Calculated properties

CdZn$_4$Te$_5$ [Cm, #8] / r²SCAN / hole eff. mass (directional harmonic avg.): 0.226 m₀
K$_2$MnI$_3$Cl$_3$ [Fmm2, #42] / N12 / DOS within ~0.4 eV of E$_F$: 0.219 states/eV per atom / near-E$_F$ spin polarization: -10.56 % / maximum atom-resolved spin moment: 2.854 μ_B
InGa$_2$PSb$_2$ [Cm, #8], (010)-oriented surface, 6.4 Å film / HSE06 / calculated bandgap: 0.75 eV
HfIrCoIn [F-43m] / HSEsol / DOS within ~0.2 eV of E$_F$: 0.260 states/eV per atom / near-E$_F$ spin polarization: 80.43 % / maximum atom-resolved spin moment: 1.596 μ_B